Relaxed structures from a DFT study of C on Si's site near the interface of SiO2 on the polar faces of 4H-SiC (model 3)

They can include metastable forms and reference structures, such as a clean host or a free molecule. Learned potentials proposed many of the starting structures, and made any amorphous part.

A periodic cell (C92H8O62Si118, charge +1, net moment 1 μB), relaxed in r2SCAN:
280
Lattice="11.0972 0 0 -0.4268 11.089 0 -0.2774 0.1456 26.3739" pbc="T T T"
C 4.116 4.478 0.606
C 3.269 7.468 0.579
C 0.034 0.037 0.746
C 8.036 0.78 0.685
C 5.026 1.515 0.712
C 10.129 2.998 0.74
C 7.131 3.754 0.676
C 5.496 9.642 0.688
C 1.954 2.166 0.763
C 1.149 5.199 0.751
C 9.29 5.953 0.787
C 6.301 6.697 0.755
C 0.325 8.156 0.778
C 8.495 8.97 0.811
C 2.409 10.396 0.84
Si 3.71 2.737 1.24
Si 9.779 1.25 1.284
Si 6.739 2.019 1.31
Si 0.724 3.477 1.348
Si 8.843 4.23 1.315
Si 5.842 4.968 1.297
Si 2.862 5.725 1.255
Si 8.018 7.19 1.329
Si 5.002 7.931 1.294
Si 4.176 10.879 1.293
Si -0.112 6.439 1.356
Si 2.025 8.638 1.352
Si 10.216 9.428 1.385
Si 7.165 10.176 1.369
Si 1.617 0.521 1.615
C 9.751 1.265 3.236
C 6.73 2.011 3.205
C 3.71 2.74 3.188
C 8.853 4.222 3.215
C 5.851 4.965 3.193
C 2.883 5.718 3.173
C -0.102 6.439 3.245
C 8.005 7.201 3.221
C 5.001 7.934 3.196
C 2.038 8.643 3.24
C 7.155 10.158 3.246
C 4.144 10.891 3.234
C 0.752 3.471 3.254
C 10.158 9.403 3.263
C 1.603 0.503 3.411
Si 8.449 2.496 3.839
Si 5.434 3.239 3.816
Si 2.461 4 3.827
Si 7.57 5.46 3.829
Si 4.581 6.207 3.824
Si 6.717 8.423 3.841
Si 6.286 0.294 3.851
Si 3.287 1.039 3.919
Si 0.356 1.756 3.94
Si 10.563 4.715 3.853
Si 1.606 6.928 3.856
Si 9.715 7.675 3.863
Si 3.731 9.158 3.857
Si 0.752 9.845 3.91
Si 8.875 10.637 3.87
C 6.25 0.301 5.745
C 8.482 2.487 5.739
C 5.438 3.228 5.72
C 2.473 4.01 5.736
C 7.574 5.454 5.729
C 4.59 6.216 5.726
C 6.718 8.425 5.738
C 0.704 9.706 5.746
C 10.579 4.703 5.751
C 1.61 6.929 5.753
C 9.706 7.661 5.758
C 3.727 9.173 5.755
C 8.861 10.639 5.764
C 3.104 1.029 5.882
C 0.511 1.665 5.889
Si 9.764 1.251 6.408
Si 6.739 2.009 6.355
Si 3.734 2.801 6.393
Si 0.793 3.531 6.407
Si 8.866 4.229 6.36
Si 5.862 4.977 6.351
Si 2.9 5.729 6.38
Si -0.093 6.449 6.386
Si 7.995 7.186 6.367
Si 5.016 7.938 6.371
Si 2.05 8.645 6.413
Si 10.111 9.39 6.412
Si 7.133 10.149 6.372
Si 4.112 10.893 6.409
C 1.704 0.931 6.543
C 1.623 0.605 8.054
C 6.729 2.026 8.232
C 8.875 4.255 8.237
C 5.868 4.992 8.235
C 8.016 7.209 8.249
C 9.714 1.292 8.26
C 3.746 2.791 8.256
C 0.766 3.531 8.276
C 2.887 5.736 8.267
C -0.088 6.481 8.273
C 5.013 7.94 8.257
C 2.035 8.686 8.289
C 10.148 9.427 8.29
C 7.157 10.147 8.255
C 4.175 10.902 8.267
Si 7.161 3.761 8.841
Si 10.997 0.079 8.867
Si 8.008 0.786 8.868
Si 5.017 1.548 8.878
Si 2.056 2.33 8.907
Si 10.145 3.017 8.88
Si 4.164 4.512 8.901
Si 1.186 5.262 8.923
Si 9.301 5.988 8.885
Si 6.313 6.72 8.873
Si 3.314 7.453 8.929
Si 0.33 8.204 8.941
Si 8.443 8.924 8.922
Si 5.451 9.66 8.89
Si 2.465 10.427 8.855
C 8.007 0.778 10.733
C 10.15 3.006 10.749
C 7.164 3.765 10.7
C 6.32 6.725 10.748
C -0.092 0.081 10.79
C 5.001 1.548 10.751
C 2.046 2.292 10.802
C 4.149 4.503 10.785
C 1.18 5.255 10.813
C 9.32 5.994 10.766
C 3.301 7.448 10.83
C 8.457 8.917 10.829
C 5.443 9.66 10.767
C 2.443 10.434 10.761
C 0.337 8.218 10.854
Si 6.729 2.032 11.289
Si 8.881 4.259 11.316
Si 5.88 4.997 11.317
Si 1.608 0.571 11.428
Si 9.677 1.302 11.414
Si 0.739 3.528 11.409
Si 8.026 7.171 11.443
Si 5.026 7.93 11.398
Si 7.155 10.148 11.392
Si 4.168 10.904 11.378
Si 3.768 2.79 11.468
Si 2.875 5.718 11.485
Si -0.085 6.491 11.469
Si 2.048 8.716 11.477
Si 10.156 9.453 11.499
C 6.72 2.01 13.095
C 8.909 4.268 13.133
C 5.861 5.001 13.13
C 1.609 0.605 13.306
C 9.622 1.31 13.338
C 0.714 3.532 13.284
C 5.03 7.895 13.266
C 7.14 10.123 13.261
C 4.187 10.897 13.259
C 3.793 2.795 13.44
C 2.869 5.694 13.436
C -0.059 6.504 13.384
C 8.031 7.126 13.367
C 2.083 8.744 13.411
C 10.158 9.481 13.462
Si 6.322 0.345 13.772
Si 0.243 1.81 13.838
Si 3.361 1.038 13.913
Si 8.289 2.666 13.86
Si 5.653 3.314 13.895
Si 10.515 4.774 13.889
Si 7.541 5.279 13.89
Si 4.637 6.154 13.873
Si 6.741 8.366 13.852
Si 2.391 3.93 14.042
Si 1.656 7.018 14.035
Si 9.72 7.704 14.014
Si 3.856 9.178 13.961
Si 8.779 10.677 13.996
Si 0.809 10.011 14.06
C 7.17 3.739 15.113
O 6.44 0.565 15.386
O 0.094 1.883 15.449
O 3.423 0.855 15.533
O 10.2 4.832 15.514
O 4.861 5.948 15.48
H 9.711 7.686 15.497
O 6.699 8.263 15.475
O 4.224 9.166 15.59
O 8.455 10.698 15.627
O 2.053 3.649 15.67
O 1.791 7.231 15.666
O 1.014 10.26 15.703
H 7.176 3.731 16.199
Si 1.017 2.66 16.522
Si 5.541 8.76 16.499
Si 7.105 11.117 16.455
Si 2.403 0.176 16.594
Si 10.507 4.894 17.103
Si 4.706 6.054 17.08
Si 1.866 6.771 17.222
O 1.708 1.457 17.332
O 6.295 9.964 17.28
O 7.907 1.215 17.463
O 0.011 3.446 17.512
O 0.576 5.903 17.467
O 3.167 5.867 17.477
O 5.19 7.548 17.508
O 5.513 4.875 17.806
O 2.726 10.533 17.806
O 9.319 5.493 18.029
O 1.837 7.857 18.417
Si 7.604 1.672 18.964
O 7.041 3.184 19.012
Si 5.728 4.106 19.213
O 10.514 7.644 19.423
Si 2.587 10.531 19.424
Si 9.626 6.27 19.451
O 4.468 3.176 19.627
O 6.534 0.681 19.69
Si 0.915 8.219 19.716
O 9 1.608 19.784
O 1.162 9.83 19.834
O 3.839 9.614 19.916
O 8.18 6.679 20.021
O 3.073 0.938 20.057
O 5.984 5.217 20.356
O 10.421 5.17 20.358
O 5.882 7.873 20.508
Si 3.852 2.179 20.759
Si 6.773 6.557 20.795
Si 4.78 8.934 21.041
O 1.365 7.618 21.165
Si 6.282 0.6 21.303
Si 9.055 1.687 21.391
O 5.032 1.548 21.674
O 2.92 3.042 21.753
O 9.413 3.184 21.838
Si 10.355 4.491 21.822
O 5.581 10.159 21.76
O 10.131 0.656 22.007
O 7.609 1.226 21.991
O 2.802 5.691 22.093
O 3.819 8.126 22.052
Si 2.474 7.268 22.29
O 0.693 4.141 22.448
O 7.104 6.399 22.379
Si 2.295 4.247 22.62
O 9.641 5.562 22.781
O 8.734 9.632 23.257
Si 8.253 5.998 23.431
Si 9.502 11.05 23.441
O 2.02 7.582 23.857
O -0.124 11.006 24.114
O 2.701 4.178 24.208
O 8.663 7.273 24.323
Si 8.053 8.735 24.42
O 9.042 0.82 24.478
O 7.76 4.912 24.498
O 6.446 8.613 24.536
O 5.275 4.104 24.614
O 7.158 2.422 24.674
O 3.957 9.104 24.695
O 5.962 11.101 24.684
O 4.086 6.389 24.762
Si 3.172 7.715 25.039
Si 3.913 4.804 25.102
Si 7.605 0.983 25.196
Si 6.759 3.869 25.192
Si 5.38 9.671 25.197
Si 0.821 0.383 25.557
O 1.359 1.959 25.716
O 8.533 9.438 25.791
O 1.749 10.545 25.789
H 4.753 1.641 25.987
H 9.894 3.161 26.015
H 0.816 5.319 26.025
H 6.038 6.841 26.034
H 9.047 6.112 26.071
H 0.045 8.306 26.053

A periodic cell (C92H8O62Si118, charge +1, net moment 1 μB), relaxed in r2SCAN:
280
Lattice="11.0972 0 0 -0.4268 11.089 0 -0.2774 0.1456 26.3739" pbc="T T T"
C 4.12 4.5 0.606
C 3.268 7.494 0.59
C 0.035 0.052 0.74
C 8.034 0.792 0.672
C 5.028 1.531 0.699
C 1.961 2.177 0.735
C 10.131 3.011 0.728
C 7.135 3.769 0.67
C 1.154 5.215 0.747
C 5.504 9.654 0.68
C 9.296 5.969 0.785
C 6.309 6.714 0.757
C 0.331 8.175 0.791
C 8.51 8.986 0.819
C 2.415 10.421 0.826
Si 3.716 2.757 1.239
Si 9.769 1.265 1.279
Si 6.739 2.034 1.304
Si 0.719 3.496 1.346
Si 8.845 4.246 1.314
Si 5.848 4.985 1.3
Si 2.863 5.745 1.265
Si 8.026 7.207 1.339
Si 5.008 7.948 1.298
Si 4.187 10.894 1.288
Si -0.11 6.456 1.364
Si 2.02 8.663 1.38
Si 10.228 9.449 1.413
Si 7.17 10.191 1.367
Si 1.611 0.545 1.611
C 9.742 1.274 3.211
C 6.73 2.023 3.194
C 3.715 2.755 3.176
C 0.75 3.484 3.24
C 8.857 4.236 3.208
C 5.857 4.979 3.191
C 2.881 5.737 3.177
C -0.097 6.456 3.247
C 8.019 7.218 3.227
C 5.007 7.945 3.195
C 7.161 10.166 3.24
C 4.156 10.898 3.21
C 2.031 8.684 3.27
C 10.186 9.433 3.296
C 1.612 0.545 3.387
Si 6.291 0.304 3.845
Si 8.446 2.508 3.833
Si 5.434 3.251 3.816
Si 2.458 4.008 3.832
Si 7.577 5.474 3.832
Si 4.582 6.218 3.827
Si 6.721 8.434 3.845
Si 3.307 1.042 3.916
Si 0.335 1.768 3.938
Si 10.565 4.73 3.858
Si 1.605 6.956 3.869
Si 9.73 7.7 3.877
Si 3.741 9.173 3.863
Si 8.873 10.654 3.876
Si 0.772 9.927 3.976
C 6.265 0.301 5.736
C 8.47 2.499 5.729
C 5.427 3.228 5.713
C 2.464 4.016 5.731
C 10.588 4.708 5.748
C 7.583 5.471 5.727
C 4.588 6.217 5.723
C 6.722 8.427 5.737
C 3.141 0.995 5.837
C 0.462 1.652 5.849
C 1.604 6.989 5.758
C 9.746 7.711 5.766
C 3.742 9.173 5.754
C 8.855 10.645 5.763
C 0.804 10.097 5.876
Si 6.734 2.013 6.346
Si 5.86 4.973 6.344
C 1.609 0.549 6.412
Si 9.76 1.259 6.387
Si 3.703 2.749 6.373
Si 0.787 3.469 6.389
Si 8.873 4.235 6.353
Si 2.887 5.739 6.373
Si -0.085 6.457 6.386
Si 8.018 7.207 6.365
Si 5.016 7.935 6.369
Si 2.038 8.723 6.413
Si 10.166 9.456 6.417
Si 7.139 10.15 6.369
Si 4.12 10.897 6.387
C 1.608 0.554 8.086
C 6.725 2.019 8.223
C 3.736 2.776 8.243
C 8.874 4.248 8.231
C 5.863 4.984 8.227
C 8.016 7.203 8.245
C 9.717 1.28 8.252
C 0.763 3.515 8.267
C 2.883 5.73 8.258
C -0.088 6.472 8.272
C 5.011 7.933 8.253
C 2.035 8.676 8.29
C 10.143 9.418 8.295
C 7.153 10.14 8.251
C 4.165 10.892 8.257
Si 7.159 3.752 8.832
Si -0.088 0.06 8.878
Si 8.011 0.779 8.858
Si 5.007 1.536 8.864
Si 2.039 2.265 8.864
Si 10.15 3.002 8.869
Si 4.153 4.49 8.883
Si 1.185 5.238 8.91
Si 9.303 5.978 8.88
Si 6.311 6.711 8.865
Si 3.309 7.441 8.919
Si 0.331 8.194 8.939
Si 8.443 8.916 8.916
Si 5.444 9.655 8.882
Si 2.447 10.415 8.864
C 8.003 0.769 10.726
C 4.996 1.537 10.742
C 10.146 2.995 10.743
C 7.16 3.756 10.692
C 6.317 6.716 10.741
C -0.1 0.07 10.801
C 2.04 2.275 10.785
C 4.143 4.492 10.773
C 1.176 5.242 10.805
C 9.317 5.985 10.762
C 3.297 7.437 10.824
C 8.454 8.908 10.826
C 5.439 9.651 10.762
C 2.442 10.42 10.771
C 0.335 8.209 10.854
Si 6.721 2.024 11.28
Si 8.877 4.249 11.309
Si 5.871 4.988 11.307
Si 1.604 0.563 11.428
Si 9.671 1.293 11.412
Si 0.739 3.513 11.398
Si 8.021 7.162 11.438
Si 5.02 7.922 11.391
Si 7.15 10.14 11.387
Si 4.163 10.896 11.376
Si 3.755 2.778 11.452
Si 2.87 5.707 11.475
Si -0.087 6.48 11.464
Si 2.045 8.707 11.477
Si 10.151 9.444 11.501
C 6.716 2 13.087
C 8.906 4.257 13.128
C 5.857 4.991 13.12
C 1.605 0.595 13.308
C 9.616 1.3 13.337
C 0.711 3.521 13.277
C 5.027 7.885 13.261
C 7.138 10.113 13.257
C 4.186 10.888 13.258
C 3.789 2.785 13.431
C 2.866 5.683 13.43
C -0.061 6.492 13.38
C 8.028 7.114 13.362
C 2.081 8.732 13.412
C 10.155 9.469 13.464
Si 6.319 0.337 13.769
Si 0.239 1.801 13.836
Si 6.737 8.357 13.848
Si 3.358 1.03 13.91
Si 8.282 2.658 13.857
Si 5.646 3.304 13.887
Si 10.513 4.763 13.885
Si 7.536 5.269 13.885
Si 4.632 6.144 13.867
Si 2.387 3.92 14.036
Si 1.653 7.007 14.032
Si 9.716 7.692 14.014
Si 3.852 9.169 13.958
Si 8.776 10.667 13.995
Si 0.807 10.002 14.062
C 7.162 3.731 15.107
O 6.441 0.559 15.383
O 0.088 1.876 15.447
O 3.423 0.849 15.531
O 10.199 4.824 15.51
O 4.857 5.94 15.475
H 9.706 7.669 15.496
O 6.696 8.255 15.471
O 4.222 9.157 15.588
O 8.452 10.686 15.627
O 2.05 3.641 15.665
O 1.789 7.218 15.664
O 1.017 10.251 15.705
H 7.167 3.724 16.193
Si 1.014 2.653 16.518
Si 5.539 8.752 16.495
Si 7.104 11.109 16.453
Si 2.404 0.172 16.592
Si 10.506 4.888 17.099
Si 4.704 6.046 17.075
Si 1.865 6.763 17.221
O 1.706 1.451 17.329
O 6.292 9.957 17.277
O 7.908 1.206 17.461
O 0.009 3.44 17.51
O 0.575 5.895 17.469
O 3.166 5.859 17.475
O 5.189 7.54 17.504
O 5.513 4.87 17.803
O 2.732 10.535 17.807
O 9.318 5.49 18.026
O 1.839 7.852 18.414
Si 7.606 1.669 18.96
O 7.042 3.181 19.006
Si 5.73 4.104 19.21
Si 9.63 6.268 19.446
O 10.518 7.643 19.421
Si 2.59 10.533 19.424
O 4.472 3.174 19.629
O 6.538 0.679 19.689
Si 0.918 8.218 19.713
O 9.002 1.611 19.78
O 1.165 9.829 19.83
O 3.842 9.617 19.918
O 8.184 6.678 20.019
O 3.073 0.939 20.061
O 5.99 5.214 20.353
O 10.427 5.168 20.352
O 5.882 7.87 20.506
Si 3.855 2.18 20.762
Si 6.777 6.556 20.791
Si 4.784 8.935 21.041
O 1.368 7.621 21.164
Si 6.287 0.599 21.302
Si 9.058 1.693 21.387
O 5.035 1.544 21.676
O 2.93 3.047 21.76
O 9.417 3.189 21.837
Si 10.361 4.494 21.818
O 5.59 10.157 21.759
O 10.134 0.662 22.003
O 7.613 1.229 21.989
O 2.804 5.699 22.101
O 3.822 8.132 22.055
Si 2.475 7.277 22.293
O 0.698 4.142 22.448
O 7.109 6.401 22.376
Si 2.3 4.252 22.623
O 9.65 5.57 22.774
O 8.733 9.641 23.261
Si 8.262 6.004 23.425
Si 9.5 11.059 23.437
O 2.018 7.6 23.859
O -0.124 11.011 24.11
O 2.704 4.189 24.213
O 8.673 7.279 24.316
Si 8.062 8.741 24.427
O 9.044 0.835 24.475
O 7.776 4.917 24.495
O 6.456 8.618 24.544
O 5.281 4.135 24.61
O 7.148 2.433 24.665
O 3.959 9.12 24.693
O 5.967 11.107 24.671
O 4.081 6.41 24.77
Si 3.168 7.736 25.044
Si 3.916 4.824 25.104
Si 7.602 0.996 25.186
Si 6.763 3.884 25.186
Si 5.386 9.681 25.193
Si 0.811 0.389 25.554
O 1.375 1.963 25.706
O 8.554 9.437 25.799
O 1.757 10.57 25.789
H 4.755 1.658 25.973
H 9.893 3.177 26.003
H 0.822 5.343 26.021
H 6.052 6.859 26.035
H 9.051 6.133 26.069
H 0.051 8.335 26.067

A periodic cell (C92H8O62Si118, charge +2), relaxed in r2SCAN:
280
Lattice="11.0972 0 0 -0.4268 11.089 0 -0.2774 0.1456 26.3739" pbc="T T T"
C 4.121 4.501 0.602
C 3.269 7.497 0.586
C 0.034 0.051 0.736
C 8.033 0.792 0.667
C 5.028 1.533 0.694
C 1.963 2.171 0.724
C 10.132 3.009 0.723
C 7.134 3.768 0.666
C 1.156 5.213 0.741
C 5.504 9.654 0.676
C 9.296 5.969 0.78
C 6.309 6.714 0.753
C 0.331 8.174 0.785
C 8.509 8.984 0.811
C 2.416 10.426 0.817
Si 3.718 2.762 1.234
Si 9.764 1.265 1.275
Si 6.739 2.035 1.299
Si 0.714 3.498 1.344
Si 8.842 4.247 1.309
Si 5.848 4.986 1.295
Si 2.864 5.747 1.262
Si 8.023 7.207 1.334
Si 5.007 7.949 1.293
Si 4.189 10.896 1.285
Si -0.112 6.455 1.359
Si 2.018 8.662 1.377
Si 10.224 9.448 1.409
Si 7.168 10.192 1.362
Si 1.602 0.543 1.611
C 9.742 1.274 3.208
C 6.731 2.022 3.191
C 3.714 2.754 3.172
C 0.751 3.482 3.236
C 8.858 4.234 3.204
C 5.858 4.979 3.188
C 2.881 5.738 3.175
C -0.096 6.456 3.243
C 8.02 7.217 3.223
C 5.008 7.944 3.192
C 7.163 10.165 3.236
C 4.156 10.898 3.208
C 2.032 8.686 3.267
C 10.186 9.432 3.293
C 1.612 0.544 3.385
Si 6.291 0.304 3.842
Si 8.444 2.508 3.83
Si 5.434 3.252 3.813
Si 2.459 4.009 3.83
Si 7.576 5.474 3.829
Si 4.583 6.219 3.825
Si 6.72 8.434 3.842
Si 3.307 1.043 3.913
Si 0.333 1.768 3.937
Si 10.564 4.731 3.855
Si 1.605 6.956 3.866
Si 9.729 7.7 3.875
Si 3.742 9.174 3.86
Si 8.871 10.654 3.874
Si 0.77 9.927 3.976
C 6.266 0.3 5.733
C 8.471 2.498 5.727
C 5.427 3.227 5.711
C 2.465 4.014 5.729
C 10.589 4.707 5.745
C 7.584 5.47 5.725
C 4.588 6.216 5.72
C 6.723 8.426 5.735
C 3.141 0.994 5.836
C 0.463 1.652 5.847
C 1.604 6.989 5.755
C 9.748 7.71 5.763
C 3.742 9.172 5.751
C 8.856 10.644 5.762
C 0.805 10.097 5.876
Si 6.736 2.011 6.344
Si 5.862 4.971 6.343
C 1.612 0.547 6.413
Si 9.761 1.257 6.386
Si 3.704 2.747 6.372
Si 0.789 3.469 6.388
Si 8.875 4.234 6.352
Si 2.889 5.738 6.371
Si -0.083 6.455 6.385
Si 8.02 7.205 6.364
Si 5.018 7.933 6.368
Si 2.039 8.721 6.413
Si 10.168 9.454 6.417
Si 7.14 10.148 6.368
Si 4.122 10.895 6.386
C 1.609 0.554 8.084
C 6.726 2.018 8.222
C 3.737 2.776 8.242
C 8.875 4.248 8.23
C 5.863 4.984 8.226
C 8.017 7.203 8.245
C 9.718 1.279 8.251
C 0.764 3.514 8.266
C 2.883 5.729 8.257
C -0.088 6.471 8.271
C 5.011 7.932 8.252
C 2.036 8.676 8.289
C 10.144 9.417 8.295
C 7.154 10.14 8.251
C 4.165 10.892 8.256
Si 7.161 3.75 8.832
Si -0.086 0.058 8.88
Si 8.013 0.777 8.859
Si 5.009 1.534 8.864
Si 2.042 2.263 8.866
Si 10.152 3 8.871
Si 4.155 4.489 8.884
Si 1.187 5.237 8.911
Si 9.305 5.977 8.881
Si 6.313 6.709 8.866
Si 3.311 7.439 8.921
Si 0.333 8.192 8.942
Si 8.445 8.914 8.919
Si 5.445 9.653 8.883
Si 2.45 10.412 8.866
C 8.004 0.768 10.727
C 4.996 1.538 10.742
C 10.146 2.994 10.744
C 7.16 3.756 10.691
C 6.317 6.716 10.741
C -0.099 0.069 10.802
C 2.04 2.275 10.785
C 4.142 4.492 10.772
C 1.177 5.242 10.805
C 9.318 5.985 10.763
C 3.296 7.437 10.824
C 8.455 8.907 10.828
C 5.439 9.651 10.761
C 2.442 10.421 10.77
C 0.335 8.209 10.855
Si 6.72 2.026 11.283
Si 8.874 4.251 11.312
Si 5.869 4.99 11.31
Si 1.602 0.565 11.433
Si 9.668 1.295 11.418
Si 0.738 3.515 11.403
Si 8.02 7.163 11.444
Si 5.018 7.923 11.396
Si 7.148 10.141 11.392
Si 4.161 10.899 11.38
Si 3.754 2.78 11.457
Si 2.869 5.708 11.48
Si -0.088 6.481 11.47
Si 2.044 8.709 11.482
Si 10.149 9.445 11.508
C 6.717 1.999 13.088
C 8.906 4.255 13.128
C 5.858 4.99 13.121
C 1.606 0.595 13.31
C 9.617 1.299 13.339
C 0.712 3.521 13.278
C 5.028 7.883 13.262
C 7.138 10.11 13.259
C 4.187 10.887 13.259
C 3.791 2.784 13.431
C 2.866 5.681 13.43
C -0.059 6.492 13.385
C 8.03 7.112 13.366
C 2.082 8.733 13.411
C 10.156 9.469 13.466
Si 6.318 0.337 13.775
Si 0.238 1.803 13.845
Si 3.357 1.03 13.917
Si 8.279 2.661 13.866
Si 5.645 3.305 13.893
Si 10.511 4.764 13.894
Si 7.534 5.269 13.893
Si 4.632 6.144 13.875
Si 6.736 8.356 13.856
Si 2.387 3.921 14.043
Si 1.656 7.01 14.04
Si 9.717 7.694 14.023
Si 3.852 9.17 13.965
Si 8.773 10.667 14.004
Si 0.807 10.004 14.07
C 7.16 3.733 15.112
O 6.443 0.561 15.385
O 3.425 0.848 15.534
O 0.087 1.882 15.452
O 10.185 4.816 15.513
O 4.859 5.935 15.478
H 9.706 7.67 15.504
O 6.694 8.251 15.476
O 4.225 9.16 15.588
O 8.45 10.685 15.631
O 2.051 3.641 15.665
O 1.804 7.229 15.664
O 1.017 10.253 15.707
H 7.164 3.726 16.197
Si 1.015 2.656 16.527
Si 5.537 8.751 16.504
Si 7.103 11.111 16.462
Si 2.406 0.172 16.6
Si 10.5 4.891 17.104
Si 4.7 6.041 17.081
Si 1.866 6.767 17.223
O 1.707 1.452 17.331
O 6.291 9.957 17.28
O 0.563 5.913 17.443
O 7.906 1.212 17.462
O 0.014 3.448 17.515
O 3.16 5.85 17.471
O 5.18 7.538 17.506
O 5.513 4.868 17.805
O 2.733 10.532 17.81
O 9.314 5.489 18.03
O 1.843 7.849 18.419
Si 7.605 1.671 18.964
O 7.041 3.183 19.009
Si 5.729 4.104 19.215
O 10.517 7.643 19.418
Si 2.59 10.532 19.429
Si 9.627 6.27 19.45
O 4.469 3.176 19.631
O 6.539 0.678 19.691
Si 0.916 8.219 19.714
O 9.004 1.613 19.779
O 1.163 9.83 19.829
O 3.841 9.616 19.921
O 8.182 6.681 20.023
O 3.074 0.939 20.062
O 5.987 5.216 20.356
O 10.426 5.17 20.353
O 5.88 7.872 20.509
Si 3.856 2.179 20.764
Si 6.774 6.558 20.794
Si 4.783 8.936 21.045
O 1.364 7.621 21.165
Si 6.287 0.598 21.304
Si 9.058 1.694 21.385
O 5.039 1.547 21.677
O 2.93 3.045 21.765
O 9.414 3.189 21.839
Si 10.36 4.494 21.817
O 5.587 10.159 21.765
O 10.139 0.664 22
O 7.617 1.224 21.991
O 2.804 5.698 22.102
O 3.82 8.133 22.06
Si 2.473 7.276 22.289
O 0.696 4.14 22.449
O 7.107 6.403 22.38
Si 2.298 4.251 22.62
O 9.651 5.568 22.777
O 8.733 9.639 23.257
Si 8.264 6.005 23.423
Si 9.5 11.056 23.427
O 2.016 7.596 23.859
O -0.124 11.003 24.106
O 2.7 4.191 24.214
O 8.674 7.278 24.32
Si 8.062 8.739 24.42
O 9.05 0.828 24.477
O 7.775 4.924 24.499
O 6.456 8.62 24.546
O 5.279 4.127 24.609
O 7.157 2.435 24.662
O 3.955 9.124 24.694
O 5.966 11.11 24.669
O 4.088 6.411 24.772
Si 3.169 7.735 25.034
Si 3.916 4.824 25.094
Si 7.604 0.996 25.176
Si 6.764 3.885 25.178
Si 5.385 9.683 25.184
Si 0.804 0.386 25.546
O 1.383 1.96 25.708
O 8.555 9.434 25.797
O 1.763 10.585 25.79
H 4.755 1.659 25.968
H 9.892 3.175 25.999
H 0.826 5.339 26.016
H 6.053 6.858 26.032
H 9.048 6.135 26.065
H 0.05 8.334 26.061
